Calculated properties

SevenNet-0+D3(BJ) (machine-learned potential) run on cubic K2PtBr6 (space group #225), (111) surface plane, 6.1 Å thick film finished: γ_surf = 0.17 J m-2
PBE run on Zr2SiGe (space group #31), (100) surface plane, 7.6 Å thick film finished: workfunction = 3.52 eV
PBEsol run on LaCd, (110) thin film, ≈11 Å thick, Cd → Hg substitution at the outermost Cd sites finished: calculated electronic band gap = 0.00 eV
PBEsol run on rocksalt GeC (space group #225), (001) surface plane, 6.5 Å thick film finished: γ_surf = 0.96 J m-2